First-principles data

We ran GFN1-xTB (tight binding) on Ti7NbS8 (space group P-6m2) and found that its mean atomic volume is 14.8 A^3/atom.
When C8H10FNO (space group P-1) is calculated with rVV10, the isotropic shear modulus μ (Hill approximation) is 6.79 GPa, the E_Hill is 17.67 GPa and the Poisson's ratio (Voigt–Reuss–Hill average) is 0.301.
When Ga6P2BiSb3 (space group P3m1) is calculated with SevenNet-0 (machine-learned potential), the isotropic shear modulus μ (Hill approximation) is 16.05 GPa, the E_Hill is 42.82 GPa, the elastic tensor component C11 is 61.78 GPa, the elastic tensor component C12 is 31.93 GPa, the elastic tensor component C13 is 31.20 GPa and the elastic tensor component C33 is 76.10 GPa.
When Y2Ga2Se (space group R-3m) (-3% (0001) biaxial strain) is calculated with r2SCAN, the lattice constant a is 3.987 Å, the lattice constant c is 23.40 Å, the volumetric mass density is 6.129 g/cm^3, the avg. NN distance rNN is 2.704 Å, the shortest Ga nearest-neighbour distance is 2.387 Å and the distance from Ga to its farthest first-shell neighbor is 2.387 Å.